Li8S3O [Pm-3m] by DFT (r2SCAN) -> computed bandgap 3.6 eV
Mn4MoV5 [P4/mmm], (101) slab, 11.3 Å thick film by DFT (r2SCAN) -> computed bandgap 0.0 eV